Computed values

When gaseous Ru(cod)(CO)3⁻ (doublet, rearranged, anion of: tricarbonyl(1,5-cyclooctadiene)ruthenium) is calculated with ωB97X-D3(BJ), the minimum Ru-C distance is 1.867 Å. When gaseous Ru(EtCp)2 is calculated with PBE0-D3(BJ), the shortest bond length from the central Ru to a ligand C atom is 2.168 Å, the d_max(Ru-C), central Ru to ligand C is 2.179 Å, the IAO atomic charge at the Ru centre is 0.58 e and the partial atomic charge of the central Ru by Bader partitioning is 0.61 e. We ran ωB97X-D3(BJ) on gaseous Ru(C4H6)(CO) (name: (butadiene)(carbonyl)ruthenium) and found that its shortest central atom–ligand distance d(Ru–C) is 1.870 Å, its longest center-to-ligand Ru–C distance is 2.162 Å and its C-Ru-C4H6 angle is 124 degrees. When gaseous Ru(CO)4(NH3)⁺ (doublet, cation of: amminetetracarbonylruthenium) is calculated with ωB97X-D3(BJ), the shortest central atom–ligand distance d(Ru–C) is 1.928 Å, the longest center-to-ligand Ru–C distance is 1.989 Å, the distance between Ru and N is 2.192 Å, the min ∠C-Ru-C is 89 deg, the maximum C–Ru–C valence angle is 168 deg and the min ∠C-Ru-N is 89 deg. When gaseous Ru(CO)4(SMe2)⁺ (doublet, cation of: tetracarbonyl(dimethyl sulfide)ruthenium) is calculated with ωB97X-D3(BJ), the shortest central atom–ligand distance d(Ru–C) is 1.951 Å, the longest center-to-ligand Ru–C distance is 1.991 Å, the distance between Ru and S is 2.407 Å, the min ∠C-Ru-C is 90 deg, the maximum C–Ru–C valence angle is 169 deg and the min ∠C-Ru-S is 87 deg. When gaseous Ru(chd)(CO)3 (chd: 1,3-cyclohexadiene) is calculated with PBE0-D3(BJ), the shortest bond length from the central Ru to a ligand C atom is 1.915 Å, the d_max(Ru-C), central Ru to ligand C is 2.203 Å, the IAO atomic charge at the Ru centre is 0.64 e and the partial atomic charge of the central Ru by Bader partitioning is 0.76 e. When gaseous Ru(EtCp)⁻ (triplet, anion of: (ethylcyclopentadienyl)ruthenium) is calculated with ωB97X-D3(BJ) (remark: a ground state's spin is unsure), the shortest central atom–ligand distance d(Ru–C) is 2.100 Å and the longest center-to-ligand Ru–C distance is 2.188 Å. We ran ωB97X-D3(BJ) on gaseous Ru(CO)3⁺ (doublet, cation of: tricarbonylruthenium) and found that its shortest central atom–ligand distance d(Ru–C) is 1.864 Å, its longest center-to-ligand Ru–C distance is 2.011 Å, its min ∠C-Ru-C is 89 deg and its maximum C–Ru–C valence angle is 178 deg. We ran PBE0-D3(BJ) on gaseous Ru(EtCp)(dmpd) (dmpd: 2,4-dimethylpentadienyl) and found that its shortest bond length from the central Ru to a ligand C atom is 2.144 Å, its d_max(Ru-C), central Ru to ligand C is 2.214 Å, its IAO atomic charge at the Ru centre is 0.66 e and its partial atomic charge of the central Ru by Bader partitioning is 0.68 e. When gaseous Ru(cod) (name: (1,5-cyclooctadiene)ruthenium) is calculated with ωB97X-D3(BJ), the shortest central atom–ligand distance d(Ru–C) is 2.018 Å and the longest center-to-ligand Ru–C distance is 2.035 Å. When gaseous Ru(CO)4 (name: tetracarbonylruthenium) is calculated with ωB97X-D3(BJ), the shortest central atom–ligand distance d(Ru–C) is 1.912 Å, the longest center-to-ligand Ru–C distance is 1.949 Å, the min ∠C-Ru-C is 91 deg and the maximum C–Ru–C valence angle is 175 deg. We ran ωB97X-D3(BJ) on gaseous RuCpCl(CO)⁺ (doublet, cation of: carbonylchloro(cyclopentadienyl)ruthenium) and found that its shortest central atom–ligand distance d(Ru–C) is 2.009 Å, its longest center-to-ligand Ru–C distance is 2.214 Å, its distance between Ru and Cl is 2.185 Å, its C-Ru-Cl bond angle is 103 deg, its ∠C–Ru–Cp is 124 deg and its ∠Cl–Ru–Cp is 134 deg. We ran ωB97X-D3(BJ) on gaseous Ru(C2H4)(CO)4⁺ (doublet, cation of: tetracarbonyl(ethylene)ruthenium) and found that its shortest central atom–ligand distance d(Ru–C) is 1.948 Å, its longest center-to-ligand Ru–C distance is 2.437 Å, its min ∠C-Ru-C is 90 deg, its maximum C–Ru–C valence angle is 172 deg, its smallest C-Ru-C2H4 angle is 88 degrees and its largest C-Ru-C2H4 angle is 163 degrees. When gaseous Ru(allyl)Br(CO)⁺ (doublet, cation of: (allyl)bromo(carbonyl)ruthenium) is calculated with ωB97X-D3(BJ), the shortest central atom–ligand distance d(Ru–C) is 1.844 Å, the longest center-to-ligand Ru–C distance is 2.230 Å, the distance between Ru and Br is 2.318 Å, the Br-Ru-C bond angle is 92 deg, the Br-Ru-allyl angle is 148 degrees and the C-Ru-allyl angle is 99 degrees. When gaseous Ru(CO)3(py)⁻ (doublet, anion of: tricarbonyl(pyridine)ruthenium) is calculated with ωB97X-D3(BJ), the shortest central atom–ligand distance d(Ru–C) is 1.857 Å, the longest center-to-ligand Ru–C distance is 1.886 Å, the distance between Ru and N is 2.071 Å, the min ∠C-Ru-C is 89 deg, the maximum C–Ru–C valence angle is 132 deg and the min ∠C-Ru-N is 97 deg. When gaseous RuCpMe(CO)2⁺ (doublet, cation of: dicarbonyl(cyclopentadienyl)(methyl)ruthenium) is calculated with ωB97X-D3(BJ), the shortest central atom–ligand distance d(Ru–C) is 1.954 Å, the longest center-to-ligand Ru–C distance is 2.252 Å, the min ∠C-Ru-C is 82 deg, the maximum C–Ru–C valence angle is 100 deg, the smallest C–Ru–Cp(centroid) angle is 110 deg and the θ_max(C–Ru–Cp) is 130 deg. We ran PBE0-D3(BJ) on gaseous Ru(PhEt)(cod) (PhEt: ethylbenzene, cod: 1,5-cyclooctadiene) and found that its d_min(Ru-C), central atom to ligand is 2.124 Å, its longest center-to-ligand Ru-C distance is 2.260 Å, its IAO atomic charge at the Ru centre is 0.60 e and its QTAIM atomic charge q(Ru) at the central atom is 0.62 e. When gaseous Ru(CO)3(N2) (name: tricarbonyl(dinitrogen)ruthenium) is calculated with ωB97X-D3(BJ), the shortest central atom–ligand distance d(Ru–C) is 1.871 Å, the longest center-to-ligand Ru–C distance is 1.918 Å, the ruthenium–nitrogen distance (centre to ligand) is 2.071 Å, the min ∠C-Ru-C is 89 deg, the maximum C–Ru–C valence angle is 143 deg and the min ∠C-Ru-N is 93 deg. When gaseous Ru(CH3)Cp(CO)2 is calculated with PBE0-D3(BJ), the shortest bond length from the central Ru to a ligand C atom is 1.852 Å, the d_max(Ru-C), central Ru to ligand C is 2.269 Å, the IAO atomic charge at the Ru centre is 0.65 e and the partial atomic charge of the central Ru by Bader partitioning is 0.78 e. When gaseous Ru(MeCp)2 is calculated with PBE0-D3(BJ), the d_min(Ru-C), central atom to ligand is 2.168 Å, the longest center-to-ligand Ru-C distance is 2.176 Å, the IAO atomic charge at the Ru centre is 0.57 e and the QTAIM atomic charge q(Ru) at the central atom is 0.61 e. We ran ωB97X-D3(BJ) on gaseous Ru(C2Me2)(CO)3 (name: (2-butyne)tricarbonylruthenium) and found that its shortest central atom–ligand distance d(Ru–C) is 1.855 Å, its longest center-to-ligand Ru–C distance is 1.986 Å, its min ∠C-Ru-C is 91 deg, its maximum C–Ru–C valence angle is 104 deg and its C-Ru-C2Me2 angle is 121 degrees. We ran ωB97X-D3(BJ) on gaseous Ru(PhEt)(chd)⁻ (doublet, anion of: (1,3-cyclohexadiene)(ethylbenzene)ruthenium) (remark: the ion is at best metastable) and found that its shortest central atom–ligand distance d(Ru–C) is 2.092 Å, its longest center-to-ligand Ru–C distance is 2.612 Å and its PhEt-Ru-chd angle is 176 degrees. We ran ωB97X-D3(BJ) on gaseous Ru(C4H6)(CO)⁻ (doublet, anion of: (butadiene)(carbonyl)ruthenium) and found that its shortest central atom–ligand distance d(Ru–C) is 1.828 Å, its longest center-to-ligand Ru–C distance is 2.178 Å and its C-Ru-C4H6 angle is 136 degrees. We ran ωB97X-D3(BJ) on gaseous Ru(C2H4)(CO)4⁻ (doublet, anion of: tetracarbonyl(ethylene)ruthenium) and found that its shortest central atom–ligand distance d(Ru–C) is 1.908 Å, its longest center-to-ligand Ru–C distance is 2.188 Å, its min ∠C-Ru-C is 87 deg, its maximum C–Ru–C valence angle is 176 deg, its smallest C-Ru-C2H4 angle is 84 degrees and its largest C-Ru-C2H4 angle is 126 degrees. We ran ωB97X-D3(BJ) on gaseous Ru(EtCp)Me(CO) (name: carbonyl(ethylcyclopentadienyl)(methyl)ruthenium) and found that its shortest central atom–ligand distance d(Ru–C) is 1.874 Å, its longest center-to-ligand Ru–C distance is 2.257 Å, its ∠C–Ru–C is 92 deg, its smallest C-Ru-EtCp angle is 127 degrees and its largest C-Ru-EtCp angle is 131 degrees. When gaseous Ru(CO)3(tBu-dad)⁻ (doublet, anion of: tricarbonyl(1,4-di-tert-butyl-1,4-diazabutadiene)ruthenium) is calculated with ωB97X-D3(BJ), the shortest central atom–ligand distance d(Ru–C) is 1.848 Å, the longest center-to-ligand Ru–C distance is 1.885 Å, the shortest central atom–ligand distance d(Ru–N) is 2.156 Å, the longest center-to-ligand Ru–N distance is 2.215 Å, the min ∠C-Ru-C is 90 deg and the maximum C–Ru–C valence angle is 123 deg. We ran PBE0-D3(BJ) on gaseous Ru(CH2CHCHCH2)(CO)3 and found that its shortest bond length from the central Ru to a ligand C atom is 1.912 Å, its d_max(Ru-C), central Ru to ligand C is 2.201 Å, its IAO atomic charge at the Ru centre is 0.65 e and its partial atomic charge of the central Ru by Bader partitioning is 0.78 e. When gaseous Ru(chd)(CO)2⁻ (doublet, anion of: dicarbonyl(1,3-cyclohexadiene)ruthenium) is calculated with ωB97X-D3(BJ), the shortest central atom–ligand distance d(Ru–C) is 1.859 Å, the longest center-to-ligand Ru–C distance is 2.201 Å, the ∠C–Ru–C is 97 deg, the smallest C-Ru-chd angle is 126 degrees and the largest C-Ru-chd angle is 128 degrees. We ran ωB97X-D3(BJ) on gaseous RuCp(SiH3)(CO) (name: carbonyl(cyclopentadienyl)(silyl)ruthenium) and found that its shortest central atom–ligand distance d(Ru–C) is 1.861 Å, its longest center-to-ligand Ru–C distance is 2.259 Å, its distance between Ru and Si is 2.182 Å, its ∠C–Ru–Cp is 131 deg, its C-Ru-Si bond angle is 90 deg and its Cg–Ru–Si angle (Cg = Cp ring centroid) is 136 deg.